First-principles data

| formula | symmetry | theory | remark | result |
|---|---|---|---|---|
| Sb2As4Te3 | P-3m1 | r2SCAN+D4 | - | average interband ε2 from 800 to 2500 nm 123.6 |
| CuAl2O4 | #141 | r2SCAN+U | without scattering by spins | a-axis lattice thermal conductivity κ_lat at room temperature (r2SCAN+U, phonon BTE) 5.99 W/m·K; r2SCAN+U phonon thermal conductivity in the b direction at room temperature from the Boltzmann transport equation 5.99 W/m·K; phonon thermal conductivity in the c direction at room temperature from the BTE with r2SCAN+U force constants 6.62 W/m·K; r2SCAN+U Boltzmann-transport lattice thermal conductivity κl along the highest-κ direction at room temperature 6.62 W/m·K; average lattice thermal conductivity of the isotopically pure crystal at room temperature (BTE, r2SCAN+U) 6.22 W/m·K |